Computed values

bare AlN(10-10), surface Al atom (bonded to 3 N, and to Cl of the adsorbate; 0.1 Å below the adsorbate-free surface's top heavy atom) beside reacted SiCl4 (split into Cl3Si (on Al and N) and Cl (on Al)), coverage 1.08 per nm² by HSE06 ΔSCF on r²SCAN+rVV10 geometries (remark: its lab check passed, but had no case like this; its calibration, in a metal, may not carry over; other products may be lower) => Al 2p3/2 binding energy (referenced to the vacuum level of the adsorbate-free surface, calibrated to one measured line) 77.87 eV
SiHMe3 adsorbed on Si0.5Ge0.5(100)-(2×1), with one H on each dimer atom, coverage 0.82 per nm², intact by rev-vdW-DF2//r²SCAN+rVV10 (remark: not checked against measurements; one random arrangement of the alloy) => adsorption energy (negative if bound) -0.32 eV